Task: estimate the DD-r2SCANH result for InAlMo2O8 (P-3m1) (+0.5% biaxial strain in the (0001) plane).
Answer: calculated energy gap 5.18 eV

Task: estimate the SCAN+rVV10 result for HfPt2S2Se4 (C2/m, #12).
Answer: hole conductivity effective mass (directional harmonic mean) 1.004 mₑ

Task: estimate the rVV10 result for Ti3S3Se2Te (Cm, #8).
Answer: average DOS within approximately ±0.4 eV of the Fermi level 0.419 states/eV per atom, Voigt–Reuss–Hill shear modulus 22.00 GPa, Young's modulus E in the Hill approximation 54.75 GPa, highest Gamma-point phonon wavenumber of the calculated cell 347.5 1/cm and Hill-averaged Poisson ratio 0.244

Q: What does r2SCAN meta-GGA give for Ge3C (R3m)?
A: The average volume per atom is 17.2 A^3/atom.